compound & symmetry & system & functional & substitution energy [eV] \\
\hline
A15-type V3Ge & - & vanadium-site rhodium, sublattice concentration 1/24 & HSE06 hybrid DFT & -1.38 \\
InGa2BAs4 & R3m, no. 160 & indium-site zinc, sublattice concentration 1/4 & PET-OMat-S (machine-learned potential) & -0.40 \\